Calculated properties

| formula | case | theory | remark | activation barrier [eV] |
|---|---|---|---|---|
| bare (100) face of TiN | reaction C2H6ClSi* → CH3* + CH3ClSi* at a full inhibitor layer of dichlorodimethylsilane (bound by SiMe2Cl2 → SiC2H6Cl* + Cl*; 1.7 per nm²), 1.78 nm² cell | r2SCAN+rVV10 | this method missed its lab check on layers' densities and losses | 1.72 |